First-principles data

(001)-oriented tetragonal AgCu₄ surface (P4/nmm, #129), thickness t = 17.1 Å; EAM (force field); γ_surf: 0.93 J/m2
Zr3In2Al (P4/mmm), (110) surface, 8.7 Å film; LDA (remark: doubtful: it includes the strain energy of another functional's geometry); γ_surf: 1.62 J/m2
trigonal MgAcReO₆ (P312, #149); r2SCAN; lattice parameter a: 5.238 Å; c lattice constant: 5.276 Å; ρ: 7.068 g/cc; ⟨dNN⟩: 1.975 Å; shortest interatomic contact: 1.886 Å
(111)-oriented cubic Fe₃As surface (Pm-3m, #221), thickness t = 6.2 Å; MS-B86bl; N(E) within ~0.2 eV of EF: 0.656 states/eV per atom; DOS spin polarization near EF: -5.26 %; largest local magnetic moment (spin contribution): 2.638 μB
orthorhombic HfIrRhNi (Pmmm, #47); r2SCAN; N(E) within ~0.4 eV of EF: 0.804 states/eV per atom
cubic K₂FeO₆I (Fm-3m, #225), neutral Fe-on-I antisite, 40-atom cell, chemical potentials of the pure elements; vdW-DF-cx (remark: not the ground state; doubtful: it includes the strain energy of another functional's geometry); formation energy: -2.76 eV
(010)-oriented monoclinic CsVCl₆ surface (C2/m, #12), thickness t = 13.8 Å; PET-OMAD-S (machine-learned potential); γ_surf: 0.04 J/m2
rhombohedral BaAu₂In (R-3m, #166); HSE06; N(E) within ~0.4 eV of EF: 0.462 states/eV per atom
(110)-oriented tetragonal TiIrO₄ surface (I4₁md, #109), thickness t = 4.6 Å; r2SCAN; ⟨dNN⟩: 1.840 Å; separation of the film's two opposite outermost atomic planes: 4.308 Å; shortest interatomic contact: 1.809 Å
Heusler MgNi2In (Fm-3m), (110) surface, 6.5 Å film; LDA; γ_surf: 1.64 J/m2
orthorhombic GaAlNAs (P222₁, #17), neutral Ga monovacancy, 32 atoms per supercell; r2SCAN+D3(BJ)-ATM; N(E) within ~0.4 eV of EF: 0.163 states/eV per atom
(110)-oriented cubic MnFeNiGa surface (F-43m, #216), thickness t = 6.0 Å; PBEsol+DMFT; largest long-lived d-shell local moment in the paramagnetic state: 3.549 μB; maximum instantaneous local moment of a d shell: 3.704 μB
tetragonal CsRbPdH₄ (P-4n2, #118); r2SCAN; Debye temperature ΘD from the average sound velocity: 146.8 K
hexagonal CaPt₃Ga₂ (P6/mmm, #191); HSE06 (remark: doubtful); N(E) within ~0.4 eV of EF: 0.187 states/eV per atom
(110)-oriented cubic InNiGe surface (F-43m, #216), thickness t = 10.4 Å; r2SCAN; ⟨dNN⟩: 2.516 Å; separation of the film's two opposite outermost atomic planes: 8.697 Å; shortest interatomic contact: 2.428 Å
orthorhombic Ba₂Ga₃Si (Fmmm, #69), neutral Ga monovacancy (site 1 of 2), 24-atom cell, chemical potentials of the pure elements; PBEsol; formation energy: 1.80 eV
tetragonal Ti₃Al (I4/mmm, #139), neutral Ti monovacancy (site 1 of 2), 36 atoms per supercell; HSE06; N(E) within ~0.4 eV of EF: 0.729 states/eV per atom
tetragonal YGeS (I4/mmm, #139); PET-OMat-S (machine-learned potential); elastic stiffness constant C44: 38.29 GPa; Hill-averaged Poisson ratio: 0.221; longitudinal acoustic velocity (polycrystalline average): 5.245 km/s; speed of sound (shear waves, polycrystal): 3.139 km/s; Debye temperature ΘD from the average sound velocity: 374.1 K
rhombohedral In₃Al₃PAs₅ (R3, #146), Sn incorporated on the Al sublattice (site 3 of 3), on 1 of 6 sublattice sites; LDA (remark: doubtful); M_tot per cell: 0.001 μB; largest local magnetic moment (spin contribution): 0.000 μB
monoclinic AgCu₇ (P2/m, #10), neutral Cu monovacancy (site 1 of 5), 32 atoms per supercell; r2SCAN+D4; N(E) within ~0.4 eV of EF: 0.279 states/eV per atom
triclinic BaBi₂F₁₂ (P-1, #2); rVV10 (remark: without LO-TO splitting); highest-frequency Γ mode without LO–TO splitting: 553 1/cm
trigonal Ge₃N₄ (P31c, #159), vanadium incorporated on the Ge sublattice (site 2 of 2), on 1 of 12 sublattice sites; SevenNet-l3i5 (machine-learned potential); ΔE_sub: -0.82 eV
TiMoReS₆, isolated sheet; LDA; N(E) within ~0.4 eV of EF: 0.197 states/eV per atom
Hf4Co7Ge3Si3 (R3m), neutral Hf vacancy (12-fold site), 34-atom cell; r2SCAN; N(E) within ~0.4 eV of EF: 0.425 states/eV per atom
orthorhombic Fe₂₅Ir₂ (Immm, #71), two dopants in close proximity; r2SCAN (remark: doubtful: it includes the strain energy of another functional's geometry); energy change ΔE on forming the pair from isolated defects: 0.110 eV
CuI, neutral I monovacancy in a sheet, 36 atoms per supercell; r2SCAN+D3(BJ)-ATM; ionization potential (IP): 5.08 eV
Pt3Ni (R-3m), (11-20) surface, 5.4 Å film; HSE06 (remark: doubtful: it includes the strain energy of another functional's geometry); γ_surf: 2.17 J/m2
cubic CdTe, Na incorporated on the Cd sublattice, on 1 of 16 sublattice sites; r2SCAN; lattice parameter a: 6.572 Å; ⟨dNN⟩ (dopant site, 4-fold coordination): 2.966 Å; per-atom volume change ΔV/V0: 0.656 %
L12 Pt₃In, W incorporated on the In sublattice, on 1 of 8 sublattice sites; AM05 (remark: doubtful: it includes the strain energy of another functional's geometry); ΔE_sub: -0.45 eV
BiIn2SbTe6 (Pm), sheet, 1 layer; rev-vdW-DF2 (remark: doubtful); electron affinity (EA): 4.91 eV
(10-10)-oriented hexagonal YNi₂In surface (P6₃/mmc, #194), thickness t = 11.3 Å; MACE-MPA-0 (machine-learned potential); γ_surf: 1.45 J/m2
tetragonal Li₂YLuPt₂Ge₂ (P-4m2, #115); ωB97X (remark: doubtful: it includes the strain energy of another functional's geometry); mixing energy relative to LiLuPtGe and LiYPtGe in the F-43m structure: 0.631 meV per atom